DFT results

When BaLaBiCl8 [C2] is calculated with TPSS (remark: doubtful: it includes the strain energy of another functional's geometry), the energy of mixing from BaLa2Cl8 and BaBi2Cl8 in the C2/m structure is 1.672 meV/atom.